First-principles data

| compound | symmetry | case | observed | method | remark | result |
|---|---|---|---|---|---|---|
| tetragonal O6 Pb1 Sn1 Ti2 | P4/mmm | - | - | MACE-MPA-0+D3(BJ) (machine-learned potential) | - | C<sub>44</sub> 92.02 GPa; ν<sub>VRH</sub> 0.293; longitudinal acoustic velocity (polycrystalline average) 6.704 km s⁻¹; polycrystalline transverse sound velocity 3.626 km s⁻¹; Debye temperature (elastic) 523.4 K |
| TaNb6N7 | R-3m | - | - | PET-MAD-S 1.6 (machine-learned potential) | - | C<sub>44</sub> 146.9 GPa |
| PdCd3 | Pm-3m | on the lattice of ZrCd3 | - | PBEsol | - | C<sub>44</sub> 23.67 GPa; ν<sub>VRH</sub> 0.349; longitudinal acoustic velocity (polycrystalline average) 2.765 km s⁻¹; polycrystalline transverse sound velocity 1.332 km s⁻¹; Debye temperature (elastic) 162.9 K |
| 2H-SiC | P6<sub>3</sub>mc | - | SiC (3C, F-43m): Debye temperature = 1200 K (quoted as acoustic-phonon Debye temperature, approximate); SiC (phase not stated): Poisson's ratio = 0.17 (dense ceramic), Knoop hardness = 2600 kgf/mm², or 25.5 GPa (298 K), longitudinal speed of sound = 11.94 km/s (typical polycrystalline ceramic, density 3.16 g/cm3), transverse speed of sound = 7640 m/s (ceramic, density 3.1 g/cm3, acoustic microscopy pulse echo) | MACE-MPA-0 (machine-learned potential) | - | C<sub>44</sub> 128.2 GPa; ν<sub>VRH</sub> 0.202; H<sub>V</sub> (empirical estimate) 24.41 GPa; longitudinal acoustic velocity (polycrystalline average) 11.76 km s⁻¹; polycrystalline transverse sound velocity 7.182 km s⁻¹; Debye temperature (elastic) 1074 K |
| wurtzite InAs | P6<sub>3</sub>mc | - | InAs (F-43m): Poisson's ratio = 0.3, longitudinal speed of sound = 4.2 km/s, transverse speed of sound = 2.35 km/s; InAs (sphalerite, F-43m): Vickers hardness = 3.3 GPa, Debye temperature = 249 K | PBE+D3(BJ) | doubtful | C<sub>44</sub> 19.30 GPa; ν<sub>VRH</sub> 0.317; H<sub>V</sub> (empirical estimate) 3.383 GPa; longitudinal acoustic velocity (polycrystalline average) 3.893 km s⁻¹; polycrystalline transverse sound velocity 2.016 km s⁻¹; Debye temperature (elastic) 219.7 K |
| trigonal ordered HgS<sub>0.5</sub>Se<sub>0.5</sub> | P3m1 | - | - | PBEsol | - | C<sub>44</sub> 12.11 GPa; ν<sub>VRH</sub> 0.378; longitudinal acoustic velocity (polycrystalline average) 3.081 km s⁻¹; polycrystalline transverse sound velocity 1.365 km s⁻¹; Debye temperature (elastic) 152.4 K |
| fcc Al | - | - | C44 = 28.3 GPa (fcc, single crystal), Poisson's ratio = 0.347 (isotropic-solid value), longitudinal speed of sound = 6.4 km/s (isotropic material), transverse speed of sound = 3.08 km/s (polycrystal, 293 K), Debye temperature = 375 K | PBE | - | C<sub>44</sub> 36.04 GPa; ν<sub>VRH</sub> 0.319; longitudinal acoustic velocity (polycrystalline average) 6.687 km s⁻¹; polycrystalline transverse sound velocity 3.450 km s⁻¹; Debye temperature (elastic) 451.9 K |
| wurtzite InP | P63mc | - | InP (sphalerite, F-43m): Vickers hardness = 4.35 GPa (50 g load); InP (zincblende, F-43m): Poisson's ratio = 0.369 (300 K, stress and strain within {111} plane; derived from measured elastic constants, ultrasonic wave velocity), longitudinal speed of sound = 5.13 km/s (300 K), transverse speed of sound = 3.103 km/s (300 K, one of two shear modes), Debye temperature = 321 K (0 K) | GFN1-xTB (tight binding) | - | C<sub>44</sub> 20.20 GPa; ν<sub>VRH</sub> 0.333; H<sub>V</sub> (empirical estimate) 3.834 GPa; longitudinal acoustic velocity (polycrystalline average) 4.735 km s⁻¹; polycrystalline transverse sound velocity 2.367 km s⁻¹; Debye temperature (elastic) 264.5 K |
| rhombohedral C2 Cr1 Ta1 | R-3m | - | - | PET-OMat-S (machine-learned potential) | - | C<sub>44</sub> 168.7 GPa; ν<sub>VRH</sub> 0.229; longitudinal acoustic velocity (polycrystalline average) 6.394 km s⁻¹; polycrystalline transverse sound velocity 3.789 km s⁻¹; Debye temperature (elastic) 578.3 K |
| hexagonal N3 Ta1 W2 | P-6m2 | - | - | SevenNet-0 (machine-learned potential) | - | C<sub>44</sub> 48.29 GPa; ν<sub>VRH</sub> 0.383; longitudinal acoustic velocity (polycrystalline average) 5.646 km s⁻¹; polycrystalline transverse sound velocity 2.462 km s⁻¹; Debye temperature (elastic) 377.4 K |
| InGa2SbAs2 | P3m1 | - | - | PET-OMat-S (machine-learned potential) | - | C<sub>44</sub> 25.10 GPa; ν<sub>VRH</sub> 0.261; H<sub>V</sub> (empirical estimate) 4.215 GPa; longitudinal acoustic velocity (polycrystalline average) 4.067 km s⁻¹; polycrystalline transverse sound velocity 2.312 km s⁻¹; Debye temperature (elastic) 252.4 K |
| Ni2SSe | R-3m | - | - | MACE-MPA-0 (machine-learned potential) | - | C<sub>44</sub> 53.36 GPa; ν<sub>VRH</sub> 0.336; longitudinal acoustic velocity (polycrystalline average) 5.007 km s⁻¹; polycrystalline transverse sound velocity 2.490 km s⁻¹; Debye temperature (elastic) 343.1 K |
| hexagonal Co3 Pd1 | P-6m2 | - | - | EAM (force field) | - | C<sub>44</sub> 52.92 GPa; ν<sub>VRH</sub> 0.355; longitudinal acoustic velocity (polycrystalline average) 5.133 km s⁻¹; polycrystalline transverse sound velocity 2.431 km s⁻¹; Debye temperature (elastic) 353.6 K |
| CdFe4P4S | I4/mmm | - | - | MACE-MPA-0 (machine-learned potential) | - | C<sub>44</sub> 15.80 GPa |
| La2RuAlO6 | P4/mmm | - | - | PET-OMat-S (machine-learned potential) | - | C<sub>44</sub> 30.35 GPa |
| tetragonal Al1 As4 Ga4 N1 | I-4m2 | - | - | SevenNet-l3i5 (machine-learned potential) | - | C<sub>44</sub> 37.20 GPa; ν<sub>VRH</sub> 0.319; H<sub>V</sub> (empirical estimate) 4.136 GPa; longitudinal acoustic velocity (polycrystalline average) 4.560 km s⁻¹; polycrystalline transverse sound velocity 2.353 km s⁻¹; Debye temperature (elastic) 285.2 K |
| cubic Pt | Fm-3m | - | C44 = 76.5 GPa (fcc), Poisson's ratio = 0.3961 (cubic, 298 K), longitudinal speed of sound = 3.9 km/s (298 K), transverse speed of sound = 1730 m/s (293 K), Debye temperature = 240 K (fcc) | r2SCAN | - | C<sub>44</sub> 56.80 GPa; ν<sub>VRH</sub> 0.412; longitudinal acoustic velocity (polycrystalline average) 4.016 km s⁻¹; polycrystalline transverse sound velocity 1.554 km s⁻¹; Debye temperature (elastic) 211.2 K |
| hexagonal Ga1 Ge1 La1 | P-6m2 | - | - | MACE-MPA-0 (machine-learned potential) | - | C<sub>44</sub> 55.17 GPa; ν<sub>VRH</sub> 0.237; longitudinal acoustic velocity (polycrystalline average) 4.335 km s⁻¹; polycrystalline transverse sound velocity 2.544 km s⁻¹; Debye temperature (elastic) 293.3 K |
| Sc2YAl2N5 | R-3m | - | - | PET-MAD-S 1.6+D3(BJ) (machine-learned potential) | - | C<sub>44</sub> 143.3 GPa; ν<sub>VRH</sub> 0.214; longitudinal acoustic velocity (polycrystalline average) 9.218 km s⁻¹; polycrystalline transverse sound velocity 5.558 km s⁻¹; Debye temperature (elastic) 833.7 K |
| trigonal Al2 Cd1 O6 Sn1 | P-3m1 | - | - | rev-vdW-DF2 | - | C<sub>44</sub> 59.09 GPa; ν<sub>VRH</sub> 0.284 |
| rhombohedral C1 Te1 Ti1 Zn1 | R3m | - | - | SevenNet-l3i5 (machine-learned potential) | - | C<sub>44</sub> 11.31 GPa |
| tetragonal Si1 Te1 Zr1 | P4/nmm | on the lattice of ZrSiSe | - | PET-MAD-S 1.6 (machine-learned potential) | - | C<sub>44</sub> 104.6 GPa; ν<sub>VRH</sub> 0.267; longitudinal acoustic velocity (polycrystalline average) 5.938 km s⁻¹; polycrystalline transverse sound velocity 3.349 km s⁻¹; Debye temperature (elastic) 417.3 K |
| CaMg2As2 | P-3m1 | - | - | SevenNet-l3i5+D3(BJ) (machine-learned potential) | - | C<sub>44</sub> 38.52 GPa; ν<sub>VRH</sub> 0.261; longitudinal acoustic velocity (polycrystalline average) 5.363 km s⁻¹; polycrystalline transverse sound velocity 3.049 km s⁻¹; Debye temperature (elastic) 356.5 K |
| trigonal C1 Mo1 N2 Zr2 | P3m1 | - | - | PET-MAD-S 1.6 (machine-learned potential) | - | C<sub>44</sub> 145.0 GPa; ν<sub>VRH</sub> 0.288; longitudinal acoustic velocity (polycrystalline average) 7.346 km s⁻¹; polycrystalline transverse sound velocity 4.008 km s⁻¹; Debye temperature (elastic) 586.5 K |
| rhombohedral Al2 Ga1 La1 O6 | R3 | - | - | MACE-MPA-0 (machine-learned potential) | - | C<sub>44</sub> 62.32 GPa; ν<sub>VRH</sub> 0.307; longitudinal acoustic velocity (polycrystalline average) 7.187 km s⁻¹; polycrystalline transverse sound velocity 3.791 km s⁻¹; Debye temperature (elastic) 572.6 K |
| hexagonal B1 Ga1 P2 | P-6m2 | - | - | LDA | - | C<sub>44</sub> 7.28 GPa; ν<sub>VRH</sub> 0.282 |
| hexagonal Br2 K1 P1 Ti1 | P-6m2 | - | - | PET-MAD-S 1.6 (machine-learned potential) | - | C<sub>44</sub> 23.77 GPa; ν<sub>VRH</sub> 0.359 |
| rhombohedral Bi1 Co3 In1 S2 | R-3m | - | - | MACE-MPA-0 (machine-learned potential) | - | C<sub>44</sub> 54.25 GPa; ν<sub>VRH</sub> 0.249; longitudinal acoustic velocity (polycrystalline average) 4.397 km s⁻¹; polycrystalline transverse sound velocity 2.543 km s⁻¹; Debye temperature (elastic) 329.3 K |
| tetragonal Ba1 O8 Pb1 W2 | I-4 | - | - | PET-MAD-S 1.6 (machine-learned potential) | - | C<sub>44</sub> 21.29 GPa; ν<sub>VRH</sub> 0.391; longitudinal acoustic velocity (polycrystalline average) 3.487 km s⁻¹; polycrystalline transverse sound velocity 1.476 km s⁻¹; Debye temperature (elastic) 197.7 K |
| hexagonal ordered Ba<sub>0.5</sub>Sr<sub>0.5</sub>Ga<sub>5</sub> | P6/mmm | - | - | PET-OMAD-S (machine-learned potential) | - | C<sub>44</sub> 12.25 GPa |
| Ti3Hf2CrN6 | P-6 | - | - | MACE-MPA-0 (machine-learned potential) | - | C<sub>44</sub> 76.69 GPa; ν<sub>VRH</sub> 0.319; longitudinal acoustic velocity (polycrystalline average) 6.445 km s⁻¹; polycrystalline transverse sound velocity 3.323 km s⁻¹; Debye temperature (elastic) 496.3 K |
| rhombohedral Ga1 O3 Y1 | R32 | - | - | MACE-MPA-0 (machine-learned potential) | - | C<sub>44</sub> 53.51 GPa |